Calculated properties

When Ti3Ni4Ge4 (space group Immm) is calculated with MACE-MPA-0 (machine-learned potential), the Debye temperature from elastic constants is 439.9 K. We ran GGA-PBEsol on TaPt2Pd (space group Pmmn) and found that its Debye temperature from elastic constants is 318.2 K. We ran MACE-MPA-0 (machine-learned potential) on tungsten tetraboride (space group Immm) and found that its Debye temperature from elastic constants is 753.9 K. We ran r²SCAN on Sr2Pt2Al3 (space group C2/m) and found that its Debye temperature from elastic constants is 286.2 K. We ran r²SCAN on Y2RhPd (space group I4/mmm) and found that its Debye temperature from elastic constants is 263.6 K. We ran GGA-PBEsol on MnAlSi (space group Pnma) and found that its Debye temperature from elastic constants is 765.2 K. We ran PET-MAD-S 1.6 (machine-learned potential) on Sc3Au3Zn2Sn (space group Amm2) and found that its Debye temperature from elastic constants is 261.3 K. We ran r²SCAN on ZrRh (space group Cmcm) and found that its Debye temperature from elastic constants is 316.9 K. As measured, ZrRh (phase not stated) has a Debye temperature of 300 K (calorimetric). When distrontium silicate (space group Fddd) is calculated with rigid-ion Morse (force field), the Debye temperature from elastic constants is 342.6 K. When ScHfIr2 (space group P4/mmm) is calculated with GGA-PBEsol, the Debye temperature from elastic constants is 288.8 K. When KTlI2 (space group C2/m) is calculated with r²SCAN, the Debye temperature from elastic constants is 109.8 K. We ran EAM (force field) on FePtAu4 (space group C2/m) and found that its Debye temperature from elastic constants is 198.9 K. When SnGeSe2Te2 (space group P1) is calculated with PET-MAD-S 1.6 (machine-learned potential), the Debye temperature from elastic constants is 146.7 K. We ran PET-OMat-S (machine-learned potential) on Cs2As2P (space group Fmmm) and found that its Debye temperature from elastic constants is 132.0 K. We ran GGA-PBEsol on MgHf5Ir6 (space group Immm) and found that its Debye temperature from elastic constants is 281.5 K. When K2CdSiTe4 (space group I-42m) is calculated with GGA-PBEsol, the Debye temperature from elastic constants is 154.5 K. We ran GGA-PBEsol on Y8ZnAl2 (space group C2/m) and found that its Debye temperature from elastic constants is 250.4 K. When Mg2GeSiAs4 (space group I-4) is calculated with GGA-PBEsol, the Debye temperature from elastic constants is 298.2 K. We ran r²SCAN on BeCd3Te2Se2 (space group Cmm2) and found that its Debye temperature from elastic constants is 203.1 K. When LaLu5Nb2O14 (space group C2/m) is calculated with SevenNet-0 (machine-learned potential), the Debye temperature from elastic constants is 411.8 K. We ran GGA-PBEsol on TlCdInBr6 (space group P312) and found that its Debye temperature from elastic constants is 117.0 K. When Pb2CN2Br2 (space group C2/m) is calculated with r²SCAN, the Debye temperature from elastic constants is 172.1 K. When HfTa2WSi2 (space group Fmm2) is calculated with GGA-PBEsol, the Debye temperature from elastic constants is 380.7 K. When Ag4TeSe2S3 (space group C2/m) is calculated with PET-OMat-S (machine-learned potential), the Debye temperature from elastic constants is 209.2 K.